DFT results

formula; symmetry; system; functional; remark; result
Ru(0001) (clean surface); -; "reaction [C2H3O2]* + Ru(PhEt)(Et-chd) → [C2H3O2]Ru(PhEt)* + Et-chd (Ru(PhEt)(Et-chd) = (1-ethyl-1,4-cyclohexadiene)(ethylbenzene)ruthenium) at a full inhibitor layer of acetic acid (bound by AcOH → C2H3O2* + ½ H2; 7.6 per nm²), slab cell with a surface area of 1.57 nm²"; r²SCAN+rVV10; "not checked against measurements; a higher saddle may lie on the way; from a constrained structure, not a true saddle"; "transition-state energy (relative to the separated reactants) 2.91 eV; activation barrier (from the adsorbed state) 3.45 eV"
amorphous InGaZnO4 of low density (5.24 g/cm³); -; "O atom (neighbours In at 2.13 Å (which has 5 O), In at 2.16 Å (5 O), In at 2.17 Å (4 O), In at 2.23 Å (6 O); 3.47 Å from the defect) at an O vacancy (charge +1; the missing O was bonded to 1 In and 2 Zn; nearest metals Zn at 2.0 Å, In at 2.2 Å, Zn at 2.9 Å, Ga at 3.1 Å and Ga at 3.3 Å)"; LAK on r²SCAN geometries; "a learned potential made the glass; it may ionize in a larger cell; this form is never the stable one in HSE06"; "net s spin on the atom (in its PAW sphere) 0.009 electrons; net p spin on the atom (in its PAW sphere) 0.027 electrons"
Cu(111) (clean surface); -; "reaction SiH3(NiPr2) → C6H16NSi* + H* (by C-H scission; SiH3(NiPr2) = (diisopropylamino)silane), 10 Pa gas pressure, 0.88 nm² cell"; transition-state theory on rev-vdW-DF2//r²SCAN+rVV10; "this method missed its lab check on sticking probabilities; with estimated vibrations"; log10 of the rate constant of the reaction from the adsorbed state in s⁻¹ (250 °C) 3.5
rutile TiO2; P42/mnm; Al on Ti's site; r²SCAN with HSE06 band edges; "a further charge may be stable; this method missed its lab check"; only stable charge -1 e